{"compound": "ruthenium (0001) bearing a complete H adlayer in the fcc positions", "system": "C atom (in a molecule with no bond to the surface; bonded to 3 H and C; one of 2 alike) of intact adsorbed AlMe2(OiPr), adsorbate coverage of 0.99 per nm²", "method": "r²SCAN on r²SCAN+rVV10 geometries", "remark": "at best metastable, as a reacted form is lower", "Bader effective charge of carbon in the ground state [e]": 0.00, "Bader charge of C with the core hole (hole charge included) [e]": -1.11, "increase in the adsorbate's Bader electron population with the core hole (an overestimate of the charge transfer)": 0.23, "initial-state ΔBE(C 1s) range across like atoms (max − min) [eV]": 0.11}
{"compound": "pristine aluminum (111) substrate", "system": "C atom (bonded to 2 F, and to 2 Al of the surface) of intact adsorbed CF2, adsorbate coverage of 0.91 per nm²", "method": "r²SCAN on r²SCAN+rVV10 geometries", "remark": "at best metastable, as a reacted form is lower", "Bader effective charge of carbon in the ground state [e]": 0.03, "Bader charge of C with the core hole (hole charge included) [e]": -0.24, "increase in the adsorbate's Bader electron population with the core hole (an overestimate of the charge transfer)": 0.69}